Relaxed structures from a DFT study of a free-standing (101) film of 8 cation layers cut from polar orthorhombic (Pca21) HfO2; polar axis c, with 3 × (O added as a peroxide) on each face per 36 Å² cell

They can include metastable forms, forms that only their symmetry keeps from distorting, and reference structures, such as a clean host or a free molecule. Many lattices were held, and may come from another functional. Learned potentials proposed many of the starting structures, and made any amorphous part.

A film (16 Hf and 38 O atoms), relaxed in r2SCAN+rVV10:
54
Lattice="5.0147 0 0 0 7.2581 0 0 0 30.3" pbc="T T F"
O 1.145 5.795 6.993
O 4.403 1.412 7.822
O 2.33 5.834 7.895
O 4.425 2.877 7.995
O 1.828 2.066 8.523
Hf 1.223 4.093 8.52
Hf 0.967 0.141 8.552
O 0.039 5.575 9.182
Hf 3.459 2.083 9.788
O 2.665 4.148 9.952
O 2.335 0.075 10.153
O 4.887 0.607 10.26
O 0.214 3.242 10.437
Hf 3.751 5.927 10.638
O 4.8 4.24 11.417
O 2.652 2.064 11.731
Hf 1.366 0.377 12.12
O 2.366 5.563 12.248
O 4.697 6.529 12.328
Hf 1.485 3.655 12.404
O 0.367 1.961 12.962
O 2.431 0.265 13.868
O 0.414 4.498 14.033
Hf 3.754 5.65 13.993
O 2.785 3.578 14.064
Hf 3.843 1.762 14.333
O 4.797 7.25 14.854
O 2.717 5.601 15.733
Hf 1.437 3.788 15.842
O 4.844 2.542 15.895
O 2.459 1.708 16.005
Hf 1.398 7.166 16.095
O 0.391 5.357 16.697
O 2.601 3.703 17.484
O 0.331 0.596 17.679
Hf 3.745 1.899 17.77
O 2.774 7.132 17.874
Hf 3.795 5.27 18.008
O 4.87 3.478 18.485
O 2.561 1.95 19.497
Hf 1.347 7.204 19.471
O 2.325 5.195 19.578
O 4.787 5.903 19.761
Hf 1.21 3.463 19.995
O 0.097 1.42 20.167
O 4.276 3.634 20.995
O 2.383 7.251 21.193
Hf 3.622 1.626 21.475
Hf 3.553 5.56 21.536
O 1.789 2.794 21.901
O 1.762 4.27 21.884
O 4.65 7.209 22.326
O 4.241 3.449 22.471
O 3.798 6.472 23.307
